Relaxed structures from a DFT study of the aqueous oxidation of the In-P bond of In(OH)2(H2O)-PH2 (a cluster model of InP) by HO2⁻; 3 further explicit waters, multistep oxidation

They can include metastable forms and fragments. Learned potentials proposed many of the starting structures.

An intermediate (13 H, 1 In, 8 O and 1 P atoms, charge -1, singlet), relaxed in B3LYP-D4 in a continuum of water:
23
pbc="F F F"
O -0.578 -1.761 0.738
In 0.299 -0.88 -0.97
O 2.239 -1.696 -0.489
O 0.04 -1.77 -2.841
P 0.774 1.622 -0.567
O 1.079 1.935 0.912
O -2.029 -0.307 -1.383
O -2.828 1.287 0.64
O -0.848 0.429 2.272
O 2.812 -0.198 1.698
H 0.072 -2.362 1.133
H 2.865 -1.497 -1.201
H -2.118 0.193 -2.209
H 0.858 -2.235 -3.071
H -0.28 2.438 -1.047
H 1.824 2.083 -1.4
H -2.374 0.297 -0.669
H -2.154 1.009 1.319
H 2.245 0.584 1.529
H -0.732 -0.432 1.774
H -3.687 1.037 1.012
H 2.651 -0.776 0.901
H -0.128 1.001 1.92

The products' complex (13 H, 1 In, 8 O and 1 P atoms, charge -1, singlet), relaxed in B3LYP-D4 in a continuum of water:
23
pbc="F F F"
O 1.097 0.183 -2.082
In -0.626 0.056 -0.891
O -2.211 -1.194 -1.389
O 0.406 -1.929 -0.135
P -2.815 2.615 -1.198
O -1.426 1.919 -1.618
O -0.485 0.642 1.135
O 2.179 0.837 1.717
O -0.531 -1.663 2.437
O 2.908 -0.812 -0.481
H 1.179 1.082 -2.434
H -2.961 -0.639 -1.653
H -1.057 1.404 1.31
H 2.564 0.281 1.011
H -3.769 1.541 -1.271
H -2.81 2.547 0.238
H 0.156 -2.024 0.817
H 1.376 -1.756 -0.141
H 1.207 0.816 1.53
H 0.153 -1.648 3.123
H 2.349 -0.365 -1.19
H -0.575 -0.725 2.09
H 3.691 -1.169 -0.923
